Calculated properties

Formula & Space group & Case & Theory & Remark & Result \\
\hline
Cs₂Se₃ & Cmc2₁ & - & PBE & - & formation energy -0.84 eV per atom \\
GaAl₅N₆ & R3 & Ge-for-Ga substitution (Ge_Ga), on 1 of 4 sublattice sites & LDA & - & cell spin magnetic moment 0.926 μB; max. atomic spin moment ms 0.207 μB \\
TiRhCl₆ & C2 & two-dimensional crystal, 1-layer slab & LDA & doubtful: the cell's symmetry or starting geometry may have kept it from a lower structure & calculated bandgap energy 0.00 eV \\
Al₁₂As₉Sb₂P & Pm & - & PET-MAD-S 1.6 (machine-learned potential) & - & formation energy -0.54 eV per atom \\
(010)-oriented Y₂Sc₂AlPN₄ surface & Imm2 & 9.1 Å slab & PBE & - & workfunction 2.68 eV \\
SnPb₃S₂Se₂ & - & two-dimensional crystal & PBE & doubtful & conduction band minimum below the vacuum level 2.99 eV \\
Sn₃S₂Se₄ & Cm & two-dimensional crystal, number of layers: 2 & PBE+D3(BJ) & - & avg. NN distance rNN 2.654 Å; thickness t measured between outermost atomic centres 9.210 Å; mean interlayer d-spacing 5.969 Å \\
Hf₂S (dihafnium sulfide) & P6₃/mmc & - & PBE & doubtful: it includes the strain energy of another functional's geometry & formation energy -1.07 eV per atom \\
Ti₃Pb & - & (0001)-oriented film, ≈10 Å thick, Pb → Al substitution at the outermost Pb sites & WC & - & net magnetization 0.25 Bohr magnetons per atom \\
KCrS₂ (potassium chromium disulfide) & R-3m & (11-20) surface plane, 7.2 Å slab & r2SCAN & - & max. atomic spin moment ms 3.163 μB \\
Se & P3121 & neutral F interstitial, 27-atom cell, from the pure elements & r2SCAN+rVV10 & doubtful: it includes the strain energy of another functional's geometry & energy of formation -0.54 eV \\
ordered Mo₀.₂₅W₀.₇₅S₂ & Imm2 & neutral W vacancy defect (Vac_W) (site 1 of 2), 24-atom host supercell, chemical potentials taken from the elemental phases & MACE-MPA-0+D3(BJ) (machine-learned potential) & - & energy of formation 5.20 eV \\